Calculated properties

MnCr2O4 (F-43m), neutral Mn vacancy (site 2 of 2), 28-atom cell by DFT-PBEsol => cell spin magnetic moment 27 μB, maximum local spin moment 3.755 μB